r²SCAN with HSE06's shift gives amorphous Al₀.₅₆Hf₀.₂₉La₀.₁₅O₁.₃₄₄N₀.₂₀₁ (remark: a learned potential made the glass) a theoretical Tauc bandgap E_g of 4.81 eV and a refractive index at a wavelength of 633 nm of 1.952. r²SCAN with HSE06's shift predicts that amorphous 76.5ZnO-23.5Al₂O₃ (mol%) (remark: a learned potential made the glass) has a refractive index at a wavelength of 633 nm of 1.826. r²SCAN with HSE06's shift predicts that amorphous AlO₀.₇₆₆N₀.₄₉ (remark: a learned potential made the glass) has a theoretical Tauc bandgap E_g of 4.14 eV and a refractive index at a wavelength of 633 nm of 1.833. r2SCAN meta-GGA gives Cu₇₅W₁₄Ni₆Si₅ glass (remark: a learned potential made the glass) a density of 10.50 g/cm^3, an average coordination number Z of 12.2, a bond length (mean) of 2.583 Å and a formation energy E_f of 0.160 eV atom⁻¹. r2SCAN meta-GGA predicts that amorphous Co68Nb16Si16 (remark: a learned potential made the glass) has a density of 8.209 g/cm^3, an average coordination number Z of 12.4, a bond length (mean) of 2.580 Å and a formation energy E_f of -0.0984 eV atom⁻¹. r²SCAN+rVV10 predicts that amorphous Al57Y33Hf10 oxynitride with 22% N (remark: a learned potential made the glass) has a density of 4.711 g/cm^3, a modulus of elasticity in tension of 143 GPa, an average coordination number of the cations of 5.12, a bond length (mean) of 2.068 Å and a formation energy E_f of -3.02 eV atom⁻¹. r2SCAN meta-GGA predicts that amorphous 53.2ZnO-15.6In₂O₃-31.2SnO₂ (mol%) (remark: a learned potential made the glass) has a total dielectric constant (electronic + ionic) of 16.0. r2SCAN meta-GGA predicts that amorphous Si₀.₉B₀.₁O₁.₃N₀.₄₃₃ (remark: a learned potential made the glass) has a total dielectric constant (electronic + ionic) of 4.55. r2SCAN meta-GGA predicts that amorphous 72.8ZnO-18.5GeO₂-8.7Ga₂O₃ (mol%) (remark: a learned potential made the glass) has a total dielectric constant (electronic + ionic) of 11.8. r²SCAN+rVV10 predicts that amorphous 73.4SnO₂-14.6Al₂O₃-12In₂O₃ (mol%) (remark: a learned potential made the glass) has a density of 6.087 g/cm^3, a modulus of elasticity in tension of 138 GPa, an average coordination number of the cations of 5.61, a bond length (mean) of 2.039 Å and a formation energy E_f of -2.06 eV atom⁻¹. r²SCAN with HSE06's shift gives amorphous 91.9GeO₂-5.4Al₂O₃-2.7La₂O₃ (mol%) (remark: a learned potential made the glass) a theoretical Tauc bandgap E_g of 4.52 eV and a refractive index at a wavelength of 633 nm of 1.688. r²SCAN+rVV10 predicts that amorphous 73.4ZrO₂-26.6La₂O₃ (mol%) (remark: a learned potential made the glass) has a density of 5.786 g/cm^3, a modulus of elasticity in tension of 105 GPa, an average coordination number of the cations of 6.59, a bond length (mean) of 2.291 Å and a formation energy E_f of -3.72 eV atom⁻¹. r2SCAN meta-GGA gives amorphous 75TiO₂-25Ta₂O₅ (mol%) (remark: a learned potential made the glass) a total dielectric constant (electronic + ionic) of 23.5. r²SCAN with HSE06's shift predicts that amorphous As₃₅Se₃₄S₃₁ (remark: a learned potential made the glass) has a refractive index at a wavelength of 1550 nm of 2.641. r2SCAN meta-GGA predicts that amorphous 88TiO₂-12PbO (mol%) (remark: a learned potential made the glass) has a total dielectric constant (electronic + ionic) of 29.4. r²SCAN+rVV10 predicts that amorphous In₁₁Se₈₉ (remark: a learned potential made the glass) has a density of 4.553 g/cm^3, an average coordination number Z of 2.42, a bond length (mean) of 2.489 Å and a formation energy E_f of -0.0696 eV atom⁻¹. r2SCAN meta-GGA predicts that amorphous Ge₄₄Sb₆Te₂₉Se₂₁ (remark: a learned potential made the glass) has a total dielectric constant (electronic + ionic) of 29.2. r²SCAN+rVV10 predicts that amorphous 63.9Al₂O₃-36.1SiO₂ (mol%) (remark: a learned potential made the glass) has a density of 3.030 g/cm^3, a modulus of elasticity in tension of 130 GPa, an average coordination number of the cations of 4.48, a bond length (mean) of 1.780 Å and a formation energy E_f of -3.14 eV atom⁻¹. r2SCAN meta-GGA predicts that amorphous Hf70Ti24Sr6 oxide (remark: a learned potential made the glass) has a total dielectric constant (electronic + ionic) of 21.4. r²SCAN+rVV10 predicts that amorphous Sb₃₀Te₃₈Se₃₂ (remark: a learned potential made the glass) has a density of 5.530 g/cm^3, a modulus of elasticity in tension of 19.6 GPa, an average coordination number Z of 2.48, a bond length (mean) of 2.747 Å and a formation energy E_f of -0.0652 eV atom⁻¹. r²SCAN with HSE06's shift gives amorphous 63La₂O₃-37Y₂O₃ (mol%) (remark: a learned potential made the glass) a theoretical Tauc bandgap E_g of 5.01 eV and a refractive index at a wavelength of 633 nm of 2.039. r2SCAN meta-GGA gives amorphous La50Hf45Y5 oxide (remark: a learned potential made the glass) a total dielectric constant (electronic + ionic) of 22.2. r2SCAN meta-GGA predicts that amorphous SiO₁.₅₈₁N₀.₂₇₉ (remark: a learned potential made the glass) has a theoretical bandgap with tail states of 4.19 eV. r2SCAN meta-GGA gives Hf$_{34.8}$La$_{3.4}$O$_{35.8}$N$_{25.9}$ glass (remark: a learned potential made the glass) a total dielectric constant (electronic + ionic) of 24.1.